First-principles data

transition-state theory on rev-vdW-DF2//r2SCAN+rVV10 predicts that the reaction [C2H5O]* + Ru(EtCp)2 → EtCp* + [C2H5O]Ru(EtCp) (Ru(EtCp)2 = bis(ethylcyclopentadienyl)ruthenium) at a full inhibitor layer of ethanol (bound by EtOH → C2H5O* + ½ H2; 6.7 per nm²), less one molecule per cell, on pristine TiN(100) (1.78 nm² supercell, gas pressure 10 Pa) (remark: not checked against measurements; a lower path may exist; from a constrained structure, not a true saddle; its electronic state is in doubt; with estimated vibrations) has an Arrhenius Ea of the reaction from the adsorbed state at 250 °C of 6.12 eV and a log10 of the rate constant from the adsorbed state in s⁻¹ at 250 °C of -45.5.
transition-state theory on rev-vdW-DF2//r2SCAN+rVV10 predicts that benzoic acid adsorbed on SiOCH model surface of methylated a-SiO₂ (2.8 Si-CH₃/nm², 1.4 OH/nm²) (1.45 nm² of surface per supercell) (remark: not checked against measurements; one patch of a glass that a learned potential made; the slab may have a lower form) has an Arrhenius activation energy of molecular desorption at 250 °C of 0.71 eV, a log10 k_des (k_des in s⁻¹) for desorption of the intact molecule at 150 °C of 9.6, a log10 k_des (k_des in s⁻¹) for desorption of the intact molecule at 250 °C of 11.2, a log10 k_des (k_des in s⁻¹) for desorption of the intact molecule at 350 °C of 12.3 and a log10 k_des (k_des in s⁻¹) for desorption of the intact molecule at 450 °C of 13.1.